Computed values

Nb6CdIn (Pm-3, no. 200) by DFT (PBEsol) (remark: doubtful: the cell and its end members may not have kept one structure) => ΔH_mix relative to Nb3In (Pm-3n) and Nb3Cd (Pm-3n) 4.334 meV per atom